{"compound": "tetragonal ordered PdIn0.5Al0.5", "space_group": "P4/mmm, tetragonal", "method": "DFT (r2SCAN)", "product of resistivity and electron mean free path along the c direction [10⁻¹⁶ Ω m²]": 11.52}